Calculated properties

crystal & symmetry & functional & result \\
\hline
orthorhombic LiPAsN & I2₁2₁2₁, No. 24 & r²SCAN & density 3.649 g cm⁻³; average nearest-neighbor distance ⟨dNN⟩ 2.002 Å; unit-cell parameter a 4.905 Å; unit-cell edge length b 5.620 Å; lattice parameter c 8.378 Å; average distance from the Li site to its 6 nearest neighbors 2.496 Å \\
tetragonal Pt₂CoAl₂ & I4/mmm, No. 139 & r²SCAN & density 11.72 g cm⁻³; average nearest-neighbor distance ⟨dNN⟩ 2.526 Å; unit-cell parameter a 3.300 Å; lattice parameter c 13.09 Å; average distance from the Pt site to its 14 nearest neighbors 2.848 Å \\
AsTe2 & C2/m & HSE06+D3 & density 5.958 g cm⁻³; average nearest-neighbor distance ⟨dNN⟩ 2.654 Å; unit-cell parameter a 17.19 Å; unit-cell edge length b 4.104 Å; lattice parameter c 13.08 Å; lattice parameter β (conventional cell) 127.1 degrees \\
Ge3NO4F3 & R3 & r2SCAN+rVV10 & density 3.414 g cm⁻³; average nearest-neighbor distance ⟨dNN⟩ 1.629 Å; unit-cell parameter a 10.84 Å; lattice parameter c 5.058 Å; average distance from the N site to its 4 nearest neighbors 1.561 Å \\